Q: What does r2SCAN give for an O atom (bonded to 3 In; to 4 In without the defect; 3.62 Å from the defect) at an O vacancy (charge 0; the missing O was bonded to 3 In; nearest metals In at 1.8 Å, In at 1.8 Å, In at 2.1 Å, Ga at 3.6 Å and Zn at 3.7 Å) in amorphous In-Ga-Zn oxide (In:Ga:Zn = 3:1:2) (remark: not checked against measurements; a learned potential made the glass; with the core hole its sign may differ)?
A: The initial-state O 1s core-level binding energy shift relative to the O average in the defect-free film is -0.17 eV and the initial-state O 1s core-level binding energy shift relative to the same atom in the defect-free structure is -0.20 eV.

Q: What does r2SCAN give for an O atom (bonded to 2 Ga and 1 Zn; 3.53 Å from the defect) at interstitial H (charge +1; as a hydroxyl; nearest metals Ga at 2.5 Å, Zn at 2.5 Å, Zn at 2.5 Å, Zn at 2.6 Å and Ga at 3.0 Å) in non-crystalline InGaZnO4 (remark: not checked against measurements; a learned potential made the glass; without the cell's charged background, about 0.2 eV higher per unit of positive charge; with the core hole its sign may differ)?
A: The initial-state O 1s core-level binding energy shift relative to the O average in the defect-free film is 0.45 eV and the initial-state O 1s core-level binding energy shift relative to the same atom in the defect-free structure is -0.02 eV.

Q: What does r2SCAN give for an O atom (bonded to 1 In and 3 Zn; 3.63 Å from the defect) at interstitial H (charge -1; as H on metal; nearest metals Ga at 1.5 Å, In at 2.3 Å, Zn at 2.5 Å, Zn at 2.5 Å and Zn at 3.1 Å) in amorphous phase of In-Ga-Zn-O with 1:1:4 cation stoichiometry (remark: not checked against measurements; a learned potential made the glass; usually not the lowest form at this charge; includes a lasting rearrangement of the glass; without the cell's charged background, about 0.2 eV higher per unit of positive charge; with the core hole its sign may differ)?
A: The initial-state O 1s core-level binding energy shift relative to the O average in the defect-free film is 0.32 eV and the initial-state O 1s core-level binding energy shift relative to the same atom in the defect-free structure is 0.07 eV.

Q: What does r2SCAN give for an O atom (bonded to 1 In and 2 Ga; 2.82 Å from the defect) at an O vacancy holding two H (charge 0; as two H on metals; the missing O was bonded to 3 In and 1 Zn; nearest metals In at 2.0 Å, In at 2.2 Å, In at 2.3 Å, Zn at 3.1 Å and Ga at 3.6 Å) in amorphous phase of In-Ga-Zn-O with 2:1:1 cation stoichiometry (remark: not checked against measurements; a learned potential made the glass; with the core hole its sign may differ)?
A: The initial-state O 1s core-level binding energy shift relative to the O average in the defect-free film is 0.12 eV and the initial-state O 1s core-level binding energy shift relative to the same atom in the defect-free structure is 0.22 eV.

Task: estimate the r2SCAN result for an O atom (bonded to 1 Ga and 2 Zn; 2.99 Å from the defect) at an O vacancy (charge +2; the missing O was bonded to 1 In and 2 Zn; nearest metals In at 2.3 Å, Zn at 2.6 Å, Zn at 2.9 Å, Zn at 2.9 Å and Zn at 3.1 Å) in amorphous phase of In-Ga-Zn-O with 1:3:6 cation stoichiometry (remark: not checked against measurements; a learned potential made the glass; without the cell's charged background, about 0.2 eV higher per unit of positive charge; with the core hole its sign may differ).
Answer: initial-state O 1s core-level binding energy shift relative to the O average in the defect-free film -0.27 eV and initial-state O 1s core-level binding energy shift relative to the same atom in the defect-free structure 0.09 eV

Task: estimate the r2SCAN result for an O atom (bonded to 3 Ga; 2.83 Å from the defect) at interstitial H (charge +1; as a hydroxyl; nearest metals Ga at 2.4 Å, Ga at 2.5 Å, Ga at 2.5 Å, Ga at 2.7 Å and Ga at 2.8 Å) in non-crystalline Ga2O3 (remark: not checked against measurements; a learned potential made the glass; without the cell's charged background, about 0.2 eV higher per unit of positive charge; with the core hole its sign may differ).
Answer: initial-state O 1s core-level binding energy shift relative to the O average in the defect-free film 0.36 eV and initial-state O 1s core-level binding energy shift relative to the same atom in the defect-free structure 0.33 eV

Task: estimate the r2SCAN result for an O atom (bonded to 2 In and 2 Zn; 3.58 Å from the defect) at an O vacancy (charge +2; the missing O was bonded to 1 In and 3 Zn; nearest metals Zn at 2.2 Å, Zn at 2.6 Å, In at 2.7 Å, Zn at 2.7 Å and Zn at 3.3 Å) in amorphous phase of In-Ga-Zn-O with 3:1:1 cation stoichiometry (remark: not checked against measurements; a learned potential made the glass; without the cell's charged background, about 0.2 eV higher per unit of positive charge; with the core hole its sign may differ).
Answer: initial-state O 1s core-level binding energy shift relative to the O average in the defect-free film 0.09 eV and initial-state O 1s core-level binding energy shift relative to the same atom in the defect-free structure 0.06 eV

Q: What does r2SCAN give for an O atom (bonded to 1 In and 3 Zn; 3.60 Å from the defect) at an O vacancy (charge +2; the missing O was bonded to 2 In and 2 Zn; nearest metals In at 1.8 Å, Zn at 2.2 Å, Zn at 2.5 Å, In at 2.9 Å and Zn at 3.2 Å) in amorphous In-Zn mixed oxide with a molar In-to-Zn ratio of 1:5 (remark: not checked against measurements; a learned potential made the glass; without the cell's charged background, about 0.2 eV higher per unit of positive charge; with the core hole its sign may differ)?
A: The initial-state O 1s core-level binding energy shift relative to the O average in the defect-free film is -0.59 eV and the initial-state O 1s core-level binding energy shift relative to the same atom in the defect-free structure is 0.02 eV.

Q: What does r2SCAN give for an O atom (bonded to 3 In and 1 Ga; to 2 In and 1 Ga without the defect; 3.55 Å from the defect) at interstitial H (charge +1; as a hydroxyl; nearest metals In at 2.5 Å, In at 2.7 Å, In at 2.7 Å, In at 2.9 Å and In at 3.2 Å) in amorphous In-Ga oxide (In:Ga = 3:1) (remark: not checked against measurements; a learned potential made the glass; without the cell's charged background, about 0.2 eV higher per unit of positive charge; with the core hole its sign may differ)?
A: The initial-state O 1s core-level binding energy shift relative to the O average in the defect-free film is 0.75 eV and the initial-state O 1s core-level binding energy shift relative to the same atom in the defect-free structure is 0.47 eV.

Task: estimate the r2SCAN result for an O atom (bonded to 2 In and 2 Zn; 3.54 Å from the defect) at interstitial H (charge -1; as H on metal; nearest metals Zn at 1.7 Å, In at 1.9 Å, Zn at 2.6 Å, Zn at 2.8 Å and Zn at 3.2 Å) in amorphous In-Zn mixed oxide with a molar In-to-Zn ratio of 1:3 (remark: not checked against measurements; a learned potential made the glass; usually not the lowest form at this charge; without the cell's charged background, about 0.2 eV higher per unit of positive charge; with the core hole its sign may differ).
Answer: initial-state O 1s core-level binding energy shift relative to the O average in the defect-free film -0.04 eV and initial-state O 1s core-level binding energy shift relative to the same atom in the defect-free structure -0.03 eV

Task: estimate the r2SCAN result for an O atom (neighbours Ga at 1.81 Å (which has 4 O), In at 2.11 Å (5 O), In at 2.24 Å (6 O)) in amorphous phase of In-Ga-Zn-O with 1:3:2 cation stoichiometry (defect-free, quenched sample 4) (remark: not checked against measurements; a learned potential made the glass).
Answer: initial-state O 1s core-level binding energy shift relative to the O average in the defect-free film -0.42 eV

Task: estimate the r2SCAN result for an O atom (bonded to 1 Ga and 2 Zn; 2.85 Å from the defect) at an O vacancy holding two H (charge +2; as one H on metal and a hydroxyl; the missing O was bonded to 1 In and 3 Zn; nearest metals Zn at 2.0 Å, Zn at 2.0 Å, In at 2.1 Å, Zn at 2.4 Å and Zn at 3.6 Å) in amorphous phase of In-Ga-Zn-O with 1:1:2 cation stoichiometry (remark: not checked against measurements; a learned potential made the glass; without the cell's charged background, about 0.2 eV higher per unit of positive charge; with the core hole its sign may differ).
Answer: initial-state O 1s core-level binding energy shift relative to the O average in the defect-free film 0.04 eV and initial-state O 1s core-level binding energy shift relative to the same atom in the defect-free structure 0.39 eV

Task: estimate the r2SCAN result for an O atom (bonded to 3 In; 2.79 Å from the defect) at interstitial H (charge -1; as a hydroxyl; nearest metals Zn at 2.4 Å, In at 2.6 Å, In at 2.6 Å, In at 3.0 Å and In at 3.0 Å) in amorphous phase of In-Ga-Zn-O with 4:2:3 cation stoichiometry (remark: not checked against measurements; a learned potential made the glass; it may ionize in a larger cell; metals trap two of the electrons, and in HSE06 such forms are almost never as stable as charge +1; includes a lasting rearrangement of the glass; without the cell's charged background, about 0.2 eV higher per unit of positive charge; with the core hole its sign may differ).
Answer: initial-state O 1s core-level binding energy shift relative to the O average in the defect-free film -0.32 eV and initial-state O 1s core-level binding energy shift relative to the same atom in the defect-free structure 0.02 eV

Task: estimate the r2SCAN result for an O atom (bonded to 3 In; 3.00 Å from the defect) at interstitial H (charge +1; as a hydroxyl; nearest metals In at 2.6 Å, In at 2.7 Å, Ga at 2.8 Å, In at 2.8 Å and Ga at 2.9 Å) in amorphous In-Ga oxide (In:Ga = 1:1) (remark: not checked against measurements; a learned potential made the glass; without the cell's charged background, about 0.2 eV higher per unit of positive charge; with the core hole its sign may differ).
Answer: initial-state O 1s core-level binding energy shift relative to the O average in the defect-free film -0.16 eV and initial-state O 1s core-level binding energy shift relative to the same atom in the defect-free structure 0.10 eV

Task: estimate the r2SCAN result for an O atom (bonded to 2 In and 1 Zn; 3.66 Å from the defect) at an O vacancy (charge +2; the missing O was bonded to 3 In and 1 Zn; nearest metals Zn at 2.1 Å, In at 2.2 Å, In at 2.3 Å, In at 2.3 Å and Ga at 3.4 Å) in amorphous In-Ga-Zn oxide (In:Ga:Zn = 10:1:1) (remark: not checked against measurements; a learned potential made the glass; without the cell's charged background, about 0.2 eV higher per unit of positive charge; with the core hole its sign may differ).
Answer: initial-state O 1s core-level binding energy shift relative to the O average in the defect-free film -0.20 eV and initial-state O 1s core-level binding energy shift relative to the same atom in the defect-free structure 0.32 eV

Q: What does r2SCAN give for an O atom (bonded to 3 In and 1 Ga; 3.90 Å from the defect) at interstitial H (charge +1; as a hydroxyl; nearest metals Ga at 2.3 Å, In at 2.5 Å, In at 2.5 Å, Ga at 2.7 Å and Ga at 2.9 Å) in amorphous In-Ga oxide (In:Ga = 1:2) (remark: not checked against measurements; a learned potential made the glass; without the cell's charged background, about 0.2 eV higher per unit of positive charge; with the core hole its sign may differ)?
A: The initial-state O 1s core-level binding energy shift relative to the O average in the defect-free film is 0.25 eV and the initial-state O 1s core-level binding energy shift relative to the same atom in the defect-free structure is -0.14 eV.

Q: What does r2SCAN give for an O atom (bonded to 1 In, 1 Ga and 1 Zn; 2.27 Å from the defect) at an O vacancy holding one H (charge -1; as H on metal; the missing O was bonded to 2 In and 1 Ga; nearest metals Ga at 1.6 Å, In at 1.9 Å, In at 2.3 Å, In at 3.2 Å and Zn at 3.3 Å) in amorphous phase of In-Ga-Zn-O with 1:2:1 cation stoichiometry (remark: not checked against measurements; a learned potential made the glass; metals trap two of the electrons, and in HSE06 such forms are almost never as stable as charge +1; without the cell's charged background, about 0.2 eV higher per unit of positive charge; with the core hole its sign may differ)?
A: The initial-state O 1s core-level binding energy shift relative to the O average in the defect-free film is -0.23 eV and the initial-state O 1s core-level binding energy shift relative to the same atom in the defect-free structure is 0.28 eV.

Task: estimate the r2SCAN result for an O atom (bonded to 2 In and 1 Ga; 1.73 Å from the defect) at an O vacancy holding two H (charge +2; as one H on metal and a hydroxyl; the missing O was bonded to 2 In and 1 Zn; nearest metals In at 2.0 Å, In at 2.1 Å, Zn at 2.3 Å, In at 3.2 Å and Zn at 3.3 Å) in amorphous phase of In-Ga-Zn-O with 5:1:3 cation stoichiometry (remark: not checked against measurements; a learned potential made the glass; without the cell's charged background, about 0.2 eV higher per unit of positive charge; with the core hole its sign may differ).
Answer: initial-state O 1s core-level binding energy shift relative to the O average in the defect-free film 0.29 eV and initial-state O 1s core-level binding energy shift relative to the same atom in the defect-free structure 0.45 eV

Q: What does r2SCAN give for an O atom (bonded to 2 In, 1 Ga and 1 Zn; 3.48 Å from the defect) at an O vacancy (charge 0; the missing O was bonded to 2 In, 1 Ga and 1 Zn; nearest metals Ga at 1.6 Å, In at 1.8 Å, Zn at 2.3 Å, In at 2.7 Å and In at 3.5 Å) in amorphous phase of In-Ga-Zn-O with 5:1:6 cation stoichiometry (remark: not checked against measurements; a learned potential made the glass; with the core hole its sign may differ)?
A: The initial-state O 1s core-level binding energy shift relative to the O average in the defect-free film is 0.24 eV and the initial-state O 1s core-level binding energy shift relative to the same atom in the defect-free structure is -0.31 eV.

Task: estimate the r2SCAN result for an O atom (bonded to 2 Ga and 1 Zn; 2.69 Å from the defect) at interstitial H (charge -1; as H on metal; nearest metals Zn at 1.7 Å, Zn at 1.9 Å, Ga at 2.4 Å, Ga at 3.2 Å and Zn at 3.3 Å) in amorphous Ga-Zn mixed oxide with a molar Ga-to-Zn ratio of 1:1 (remark: not checked against measurements; a learned potential made the glass; usually not the lowest form at this charge; without the cell's charged background, about 0.2 eV higher per unit of positive charge; with the core hole its sign may differ).
Answer: initial-state O 1s core-level binding energy shift relative to the O average in the defect-free film -0.19 eV and initial-state O 1s core-level binding energy shift relative to the same atom in the defect-free structure -0.05 eV